DFT results

Crystal & Symmetry & Method & Remark & Result \\
\hline
(121) Ga4Au4Ca3 surface & No. 71 & r2SCAN & on (121), O next to Ca, H to Au and Ca & DFT-r2SCAN energy of side-by-side H2O dissociation products -1.31 eV \\
URbO3Br & No. 11 & r2SCAN+rVV10 & - & E_f -2.84 eV/atom \\
BaCsAsS4 & No. 62 & the study of doping limits (r2SCAN, against HSE06's band edges) & - & n-type Fermi-level pinning position below the conduction band edge 0.56 eV \\
PdMgLa & No. 189 & PBEsol & - & mean atomic volume 23.1 Å³ per atom \\